First-principles data

r2SCAN+U predicts that CoTiTaO6 (Cmm2) has a volume of 10.3 Å³ per atom.
r2SCAN+rVV10 predicts that niobium oxynitride (NbON) (P4/mmm) has a formation energy of -1.72 eV per atom.
PBEsol gives Hf3Pb2B4 (P-6m2) a magnetic moment of 0.00 μB per atom.
r²SCAN predicts that Zr3Ni (100) (Pnma) (non-spin-polarized) has a surface energy of 1.79 J/m².